Simulation summary

MgO (Fm-3m), B on Mg's site next to N on O's site by HSE06 hybrid DFT -> total magnetic moment in charge state 0 0 Bohr magnetons, total magnetic moment in charge state -2 0 Bohr magnetons
cubic HfRhCuSn (111) surface (F4̄3m), Sn termination above Rh and, on the other side, Cu termination above Hf by r2SCAN meta-GGA -> surface energy averaged over both terminations 1.58 J m⁻², mean surface stress (fxx + fyy)/2 (tension positive) 1.3 N/m
triclinic Ag₂CuAsO₄ (P1), Oᵢ by HSE06 hybrid DFT (remark: further charges may be stable) -> (-/0) charge transition level above the VBM 0.06 eV, (-/0) charge transition level below the CBM 1.03 eV
ferroelectric orthorhombic HfO₂, Mg_Hf–Sc_Hf pair by HSE06 hybrid DFT (remark: the host may rearrange around Mg_Hf–Sc_Hf(+1)) -> (0/+) charge transition level above the VBM 0.49 eV, (0/+) charge transition level below the CBM 5.59 eV
monoclinic Sb₂S₃ (C2/m), Sbᵢ, in the growth regime where the defect forms most readily by r2SCAN+rVV10 with HSE06 band edges (remark: further charges may be stable) -> formation energy ΔEf with the Fermi level at the center of the bandgap 1.36 eV
Cu2Ga2Se3S (C2), Cu vacancy by HSE06 hybrid DFT -> (-/0) charge transition level above the VBM 0.05 eV, (-/0) charge transition level below the CBM 1.49 eV
SbAsSe3 (Pnma), self-trapped hole by r2SCAN+rVV10 (remark: no self-trapped carrier was found) -> EST 0.00 eV
PrInO3 (Pnma), interstitial O by r2SCAN with HSE06 band edges (remark: 4f levels left out) -> (0/+) charge transition level above the VBM 0.77 eV, (0/+) charge transition level below the CBM 3.43 eV, (2-/0) charge transition level above the VBM 2.28 eV, (2-/0) charge transition level below the CBM 1.92 eV
tetragonal NbPd₃Zn₂ (103) surface (P4/mmm), NbPd₃Zn₂ termination above NbPd₃Zn₂ by r2SCAN meta-GGA -> WF 4.66 eV
β-Ga₂O₃, Mg_Ga–Zn_Ga pair by PBE0 -> (-/0) charge transition level above the VBM 1.37 eV, (2-/-) charge transition level above the VBM 1.98 eV
La(CN2)F (Cmcm), N vacancy, in equilibrium with the phases into which the crystal would decompose by r2SCAN with HSE06 band edges -> formation energy ΔEf with the Fermi level at the center of the bandgap 0.75 eV
Ba3Mn2O8 (R-3m), (0001) surface, ending in Ba over 3 O by r2SCAN+U -> energy of occupied surface states above the valence band maximum 0.25 eV, mean in-plane tensile surface stress 0.6 N/m